With PBEsol, we obtain for CoIr (P4/mmm, No. 123) (remark: doubtful: the cell and its end members may not have kept one structure) a mixing energy relative to Ir and Co in the Fm$\bar{3}$m structure of 18.53 meV atom⁻¹.